First-principles data

[HSE06@PBE] gallium monosulfide, two-dimensional crystal: EA = 3.51 eV
[optB88-vdW] stannic sulfide, two-dimensional crystal, two monolayers stacked with a 180° twist, sulfur above deeper-lying sulfur: EA = 5.56 eV
[vdW-DF-cx] MnBi2Te4, sheet, two layers, parallel, Te over Bi: EA = 3.94 eV
[PBE+D3(BJ)] WSSe, sheet, two layers, parallel, S over a hollow (remark: doubtful): EA = 3.28 eV
[vdW-DF2] HfSeTe, two-dimensional crystal, parallel bilayer, Te-on-Te stacking (remark: doubtful): EA = 5.04 eV
[LDA+SOC] ZrS2, sheet, two layers, parallel, S over a deeper S: EA = 5.64 eV
[r2SCAN+rVV10] CdInAlS4, two-dimensional crystal, parallel bilayer, S-on-S stacking (remark: doubtful): EA = 3.94 eV
[HSE06] tungsten(IV) selenide, two-dimensional crystal, bilayer, parallel stacking, Se over W (remark: doubtful): EA = 3.50 eV
[r2SCAN+rVV10] SbBiSeTe2, sheet, two layers, parallel, Te over Se (remark: doubtful): EA = 4.44 eV
[rev-vdW-DF2] tungsten(IV) sulfide, two-dimensional crystal, parallel bilayer, S-on-S stacking: EA = 3.98 eV
[r2SCAN+rVV10] platinum(IV) selenide, two-dimensional crystal: EA = 4.42 eV
[LDA] In2SeS, two-dimensional crystal, parallel-stacked bilayer with Se in the hollow position (remark: doubtful): EA = 5.17 eV